First-principles data

monoclinic Cs₂ReO₂S₂ (C2/c, no. 15) by r2SCAN+rVV10 shifted to the HSE06 gap -> n_∞ 2.07, electronic contribution to the dielectric constant 4.27, index of refraction at 589 nm 1.47, birefringence in the long-wavelength limit 0.254, birefringence at 589 nm 0.734, absorption threshold for vertical transitions at α = 1 μm⁻¹ 1.79 eV
triclinic C₁₅H₁₀ClNOS₂ (P1̄, no. 2) by r2SCAN+rVV10 -> abs(C_Q) for N 4.07 MHz, highest N NQR frequency 3.24 MHz, EFG V_zz (Cl) 34.5 ×10²¹ V/m², chlorine electric field gradient (EFG) asymmetry parameter 0.13, abs(C_Q) for Cl 68.1 MHz, highest Cl NQR frequency 34.1 MHz
tetragonal cobalt thiogallate (CoGa₂S₄) (I4̄2m, no. 121) by DFT-r2SCAN -> energy separation to the next valence band of the same spin 0.34 eV
orthorhombic ZrTiW (Imma, no. 74) by DFT-r2SCAN -> D(E_F) with spin-orbit interaction 1.16 per eV per atom, cohesive energy E_c including the spin-orbit interaction 5.92 eV/atom
monoclinic Na₃Li₂NpO₆ (C2/m, no. 12) by DFT-r2SCAN -> average QTAIM atomic volume of Na 7.8 Å^3, average QTAIM atomic volume of Li 3.2 Å^3, average QTAIM atomic volume of Np 13.0 Å^3, average QTAIM atomic volume of O 15.6 Å^3
double perovskite barium magnesium rhenium oxide by DFT-HSE06 -> calculated min. direct gap 1.28 eV
monoclinic Na₂CeUCl₈ (P2/m, no. 10) by r2SCAN+U shifted to the HSE06 gap -> n(589 nm) at 39° from the a axis 1.66, principal refractive index at 589 nm (axis inclined 41° to c) 1.71, refractive index at 589 nm for light polarized along b 1.74
SrCaCdAs2 (Cmc21) by r2SCAN+rVV10 -> heat of formation -1.17 eV/atom